At the PET-MAD, anharmonic (SCPH), static frequency at 300 K, on a structure that the potential relaxed and DFT didn't level, AgInSeS (I2$_1$2$_1$2$_1$) (temperature: 300) shows a static SCPH frequency of the lowest zone-center optical mode at 300 K using an MLIP of 12 cm^-1.
According to PET-OMAD, anharmonic (SCPH), static frequency at 300 K, on a structure that the potential relaxed and DFT didn't, Zr$_5$Al$_2$C$_3$ (R$\bar{3}$m) (temperature: 300) has a static SCPH frequency of the lowest zone-center optical mode at 300 K using an MLIP of 57 cm^-1.
According to PET-MAD, anharmonic (SCPH), static frequency at 300 K, on a structure that the potential relaxed and DFT didn't, BiCd$_4$O(BO$_3$)$_3$ (Cm) (temperature: 300) has a static SCPH frequency of the lowest zone-center optical mode at 300 K using an MLIP of -34 cm^-1.
According to PET-OMAD, anharmonic (SCPH), static frequency at 300 K, on a structure that the potential relaxed and DFT didn't, Sc3PS2 (Immm) (temperature: 300) has a static SCPH frequency of the lowest zone-center optical mode at 300 K using an MLIP of 147 cm^-1.
At the PET-MAD, anharmonic (SCPH), static frequency at 300 K, on a structure that the potential relaxed and DFT didn't level, BaCuTeF (P4/nmm) (temperature: 300) shows a static SCPH frequency of the lowest zone-center optical mode at 300 K using an MLIP of 30 cm^-1.
According to PET-MAD, anharmonic (SCPH), static frequency at 300 K, on a structure that the potential relaxed and DFT didn't, gold(III) sulfide (Au$_2$S$_3$) (Fdd2) (temperature: 300) has a static SCPH frequency of the lowest zone-center optical mode at 300 K using an MLIP of 10 cm^-1.